{"compound": "monoclinic SnGe2O6", "space_group": "C2", "system": "C2 ordered phase, 33% dissimilar pairs", "method": "PBEsol", "remark": "doubtful: it includes the strain energy of another functional's geometry", "formation energy [eV per atom]": -1.54}
{"compound": "Ba2PbSn3O9", "space_group": "P4/mmm", "method": "SevenNet-0 (machine-learned potential)", "lowest optical phonon at the zone centre (negative if imaginary) [cm⁻¹]": -84.82}
{"compound": "tetragonal BaSr2Zr3O9", "space_group": "P4/mmm", "method": "AM05", "formation energy [eV per atom]": -3.46}
{"compound": "orthorhombic sodium aluminum bromide (NaAlBr4)", "space_group": "Cmmm", "method": "PBE+D3(BJ)", "calculated band gap [eV]": 2.18}
{"compound": "trigonal SrAl2Ge2", "space_group": "P-3m1", "method": "PW91", "volume [Å³ per atom]": 23.5}
{"compound": "HfN", "space_group": "P63/mmc", "system": "+2.4% uniaxial strain along [0001]", "method": "PBEsol", "mean transverse strain [%]": -0.477}
{"compound": "InGaSbAs", "space_group": "I212121", "method": "SevenNet-0 (machine-learned potential)", "bulk modulus [GPa]": 43}
{"compound": "Cu2HgSiSe4", "space_group": "I-4", "system": "at 4 GPa", "method": "PBE+D3", "volume [Å³ per atom]": 21.9}